Compound & Space group & Case & Functional & Remark & Result \\
\hline
NbMo2Se2Te4 & P3m1 & neutral molybdenum vacancy defect (site 2 of 2), supercell of 36 atoms & r²SCAN+rVV10 & doubtful: the cells may differ in a second way, such as a distortion that only some of them made, so their differences needn't come from the stated change & electronic density of states near the Fermi level (within about 0.4 eV) 0.497 states/eV per atom \\
CaCo3V4O12 & Im-3 & - & r²SCAN & doubtful & electronic density of states near the Fermi level (within about 0.4 eV) 0.460 states/eV per atom; spin polarization around the Fermi energy 80.67 % \\
r-TiAl2 & - & - & r²SCAN & - & electronic density of states near the Fermi level (within about 0.4 eV) 0.422 states/eV per atom \\
Ca2Pd6Ga & C2/m & In substituting for Pd (11-fold site), 1 in 24 & LDA & - & electronic density of states near the Fermi level (within about 0.4 eV) 0.355 states/eV per atom \\